r²SCAN with semicore states gives a Zn atom (bonded to 4 O at 1.92 to 2.09 Å) in non-crystalline In-Zn oxide of metal composition In:Zn = 2:1 (no defects, quench #4) (remark: such values missed their lab check; a learned potential made the glass) a ⁶⁷Zn quadrupolar coupling constant C_Q of 33.3 MHz.
LAK on r²SCAN geometries gives a Zn atom (bonded to 4 O; 3.12 Å from the defect) at an O vacancy (charge +2; the missing O was bonded to 2 In and 1 Ga; nearest metals Ga at 2.0 Å, In at 2.4 Å, In at 2.4 Å, Zn at 3.1 Å and Ga at 3.3 Å) in amorphous 2:1:2 indium-gallium-zinc oxide (remark: such values missed their lab check; a learned potential made the glass) a ⁶⁷Zn quadrupolar coupling constant C_Q of 16.8 MHz.